compound, symmetry, case, theory, remark, result
CsPbBr₃, I4/mcm, "neutral lead-site vacancy, 30-atom cell, from the pure elements", GGA-PBE, doubtful, defect formation enthalpy ΔH_f 3.27 eV
Bi2Sb2Se3Te3, C2/m, "(010) surface, 8.4 Å film", DFT-LDA, -, conduction band minimum below the vacuum level 4.13 eV
BaSrTiHfO₆, I4̄, -, RPBE, doubtful, electron effective mass 0.74 m_e
Ag₃PS₄ (100) surface, Pmn2₁, 7.5 Å film, GGA-PBEsol, -, ionization potential (IP) 5.72 eV